First-principles data

DFT (PBEsol) predicts that Ca₂Cu₃Sn (space group R3̄m, rhombohedral) (in the unit cell of Ca₂Pt₃Sn) has a calculated bandgap of 0.0 eV.